According to PBE+D3(BJ), ordered W0.5Mo0.5OS in #187 (under biaxial strain of +2% in the (0001) plane, other dimensions fixed) has an average nearest-neighbor distance of 2.247 Å, a shortest S–neighbor distance in the first coordination shell of 2.387 Å and a maximum first-shell bond length around sulfur of 2.387 Å.
At the DFT (PBEsol) level, ZnSc2Se2Te2 in #5 (constrained to the ZnAl2Se2Te2 lattice) shows an average nearest-neighbor distance of 2.506 Å and a ⟨dNN⟩ (Sc site, 4-fold coordination) of 2.629 Å.
According to DFT-LDA, ordered Sn0.5Si0.5O2 in #5 (under biaxial strain of +3% in the (010) plane, other dimensions fixed) has an average nearest-neighbor distance of 1.691 Å, a shortest Sn–neighbor distance in the first coordination shell of 1.905 Å and a maximum first-shell bond length around tin of 1.931 Å.
According to DFT (PBEsol), RuCuAl2 in #65 (under biaxial strain of -1.5% in the (100) plane, other dimensions fixed) has an average nearest-neighbor distance of 2.527 Å, a shortest Ru–neighbor distance in the first coordination shell of 2.509 Å and a maximum first-shell bond length around ruthenium of 3.005 Å.